When ZnBi (space group Pmma) is calculated with rev-vdW-DF2, the density of states within about 0.2 eV of the Fermi level is 0.469 states/eV per atom.
We ran r²SCAN on In4AlN3As2 (space group Cm) (+1% uniaxial strain along [010]) and found that its density of states within about 0.2 eV of the Fermi level is 0.057 states/eV per atom, its energy relative to the unstrained cell is 0.595 meV/atom and its uniaxial stress, positive in tension is 1.072 GPa.
When Ru2CoAgAl6 (space group Amm2) is calculated with GGA-PBEsol, the density of states within about 0.2 eV of the Fermi level is 0.366 states/eV per atom.
When cadmium monoxide (space group Fm-3m) (+1.6% biaxial strain in the (001) plane, other dimensions held) is calculated with r²SCAN, the density of states within about 0.2 eV of the Fermi level is 0.073 states/eV per atom, the energy relative to the unstrained cell is 6.182 meV/atom and the mean in-plane stress, positive in tension is 4.782 GPa.